Simulation summary

compound & symmetry & system & experiment & theory & remark & result \\
\hline
In4Al3P4As3 & P1 & neutral As vacancy (next to 3 Al and 1 In), 28-atom cell & - & DFT (PBEsol) & doubtful: the moment doesn't fit the electron count, so bands are partly filled on this k-mesh & M_tot per cell 0.867 μB; maximum local spin moment 0.073 μB \\
MoGe11N16 & P2/m & - & - & r2SCAN meta-GGA & - & calculated occupied-unoccupied gap 0.000 eV \\
HfMo11Ge4 & Cc & far pair & - & MS-PBEl & - & electronic DOS in a window of about ±0.4 eV centered on the Fermi energy 0.468 states/eV per atom \\
Mg8LaSb6 & R-3 & As at the Sb position (As_Sb), 1 in 12 & - & optB86b-vdW & - & electronic DOS in a window of about ±0.4 eV centered on the Fermi energy 0.232 states/eV per atom \\
KClF2 & R-3m & - & - & HSEsol & - & calculated minimum direct energy gap 5.321 eV \\
Ti3In2 & R-3m & (10-11) surface plane, 7.8 Å film & - & HISS & - & net magnetic moment μ 0.81 Bohr magnetons per atom \\
Sc2IrInO8 & Cmmm & neutral Sc vacancy, 24-atom cell, from the pure elements & - & r2SCAN+rVV10 & - & E_form 13.86 eV \\
CuAgN2C2O2 & P-1 & - & - & r2SCAN+D3(BJ) & doubtful: it includes the strain energy of another functional's geometry & ΔE_mix vs. Cmcm AgNCO and Cmcm CuNCO -7.447 meV atom⁻¹ \\
SrGeOSe2 & P212121 & (100) surface, 9.3 Å film & - & r2SCAN+rVV10 & - & VBM depth below vacuum 5.59 eV \\
Y3Pd12In & P4/mmm & Hf at the Y position (Hf_Y) (site 2 of 2), 1 in 6 & - & r2SCAN meta-GGA & - & substitution energy -0.15 eV \\
Sr3Pt & P6_322 & - & - & SevenNet-l3i5 (machine-learned potential) & - & stiffness matrix element C44 10.11 GPa; Poisson's ratio (Voigt–Reuss–Hill average) 0.297; polycrystalline P-wave velocity 2.695 km s⁻¹; aggregate shear-wave velocity V_S 1.449 km s⁻¹; Debye temperature (elastic) 138.0 K \\
Rb3PoH & R-3m & neutral O interstitial defect (O_i), 35-atom cell, from the pure elements & - & r2SCAN+D3(BJ)-ATM & doubtful: it includes the strain energy of another functional's geometry & E_form -0.14 eV \\
Zr4SiC2 & P2_1/m & neutral C self-interstitial (C_i), 28-atom cell & - & r2SCAN meta-GGA & - & electronic DOS in a window of about ±0.4 eV centered on the Fermi energy 0.415 states/eV per atom \\
Ti6Ga2O & Fm-3m & - & - & MACE-MPA-0 (machine-learned potential) & - & lowest zone-center optical phonon frequency (negative if imaginary) 100.1 cm-1 \\
wadsleyite (Mg2SiO4) & Imma & Fe substituting for Mg (site 2 of 3), 1 in 16 & - & DFT (PBEsol) & - & M_tot per cell 4 μB; maximum local spin moment 3.377 μB \\
Ag5Cu4 & P-3m1 & neutral missing Cu atom (V_Cu) (next to 3 Ag and 9 Cu), 36-atom cell & - & r2SCAN meta-GGA & - & average outward movement of the atoms coordinating the defect site -0.036 angstrom; largest atomic shift in the host crystal 0.084 angstrom \\
Nb8RuAl3C4 & Imm2 & Ta at the Nb position (Ta_Nb) (site 3 of 4), 12.5% Ta & - & DFT (PBEsol) & - & electronic DOS in a window of about ±0.4 eV centered on the Fermi energy 0.415 states/eV per atom \\
Au13Cu3 & Amm2 & neutral missing Au atom (V_Au) (site 5 of 7), 32-atom cell, Au-rich & - & r2SCAN meta-GGA & - & E_form 0.65 eV \\
Sc3ZnN & Cmcm & - & - & MACE-MPA-0 (machine-learned potential) & - & formation enthalpy -0.92 eV atom⁻¹ \\
Fe3Sn & P63/mmc & (10-10) surface, 9.3 Å film & - & HSE06 hybrid DFT & - & calculated energy gap 0.00 eV \\
2H-tin(IV) sulfide & P-3m1 & Ta at the Sn position (Ta_Sn), 1 in 9 & - & r2SCAN+rVV10 & doubtful & M_tot per cell 1 μB \\
In2Al4As5Sb & P3m1 & Ge at the Al position (Ge_Al) (site 2 of 4), 1 in 16 & - & DFT-LDA & doubtful: it includes the strain energy of another functional's geometry & substitution energy 1.54 eV \\
calcium carbonate-IIIb & P-1 & (0 0 1) surface plane, 12.4 Å film & CaCO3 (R-3c): surface energy = 0.23 J/m² (single crystal, 298 K) & DFT (PBEsol) & - & E_surf 0.42 J/m^2 \\
SrMg4Ga2 & Cmmm & (1 0 0) surface plane, 6.8 Å film & - & HISS & - & electronic DOS in a window of about ±0.2 eV centered on the Fermi energy 0.626 states/eV per atom \\